Simulation summary

When AlCl2I* → AlClI* + Cl* on the Al-terminated θ-CuAl2(001) surface is calculated with rev-vdW-DF2, the Al-Cl separation at the saddle point for the dissociating bond is 3.11 Å, the absolute value of the transition-state imaginary frequency, frozen slab is 69 cm⁻¹, the Bader charge on the adsorbate in the transition state (net) is -1.47 e and the zero-point energy contribution to the forward activation barrier is -0.01 eV.